Task: estimate the DFT-r2SCAN result for AlRhO3 in P63/mmc.
Answer: shear modulus 123 GPa and E 317 GPa

Q: What does DFT-r2SCAN give for the (110) surface of In3GaS6 in I41/amd?
A: The surface formation energy is 0.4 J/m^2.

Task: estimate the r2SCAN+rVV10 result for ThFe$_{2}$P$_{2}$ in #62.
Answer: enthalpy of formation -0.8 eV per atom

Q: What does DFT-r2SCAN give for AgAlF6 in R-3?
A: The maximum local magnetic moment is 1.01 μ_B, the magnetic polarization J is 0.25 T and the energy of the lowest non-ferromagnetic order relative to the ferromagnetic state is 6 meV per magnetic atom.